Simulation summary

Calculations on NiPdO2 (I4122) with LDA (remark: doubtful: it includes the strain energy of another functional's geometry) yield an energy of mixing from PdO and NiO in the P42/mmc structure of 23.35 meV/atom.